{"compound": "InGaZnO₄ (amorphous, low density, 4.75 g/cm³)", "system": "O atom (neighbours Zn at 1.92 Å (which has 4 O), In at 2.00 Å (4 O), In at 2.08 Å (5 O); 2.39 Å from the defect) at an O vacancy (charge +2; the missing O was bonded to 3 In; nearest metals In at 2.4 Å, In at 2.6 Å, In at 2.9 Å, Zn at 3.1 Å and In at 4.0 Å), broadening of 1 eV, energy axis shifted so the ZnO peak matches experiment", "method": "r²SCAN with half a core hole", "remark": "such values missed their lab check; a learned potential made the glass", "rising-edge energy at 0.25 Mb in the O K-edge absorption spectrum [eV]": 530.80, "absorption-weighted mean photon energy ⟨E⟩ at the O K edge from 528 to 548 eV [eV]": 538.56, "energy of the 1st of 2 peaks in the oxygen K-edge X-ray absorption spectrum [eV]": 535.6, "O K-edge absorption peak energy (2nd of 2 peaks) [eV]": 543.2}